First-principles data

## CH<sub>3</sub>N(ads) → CH<sub>2</sub>N(ads) + H(ads) on the Ru(10-15) surface
rev-vdW-DF2 results
d<sub>TS</sub>(C-H), breaking bond: 1.51 Å
ν<sub>imag</sub> of the transition state (magnitude, slab frozen): 877 cm⁻¹
net adsorbate charge at the transition state from Bader analysis: -0.63 e
zero-point energy correction to the forward activation energy: -0.14 eV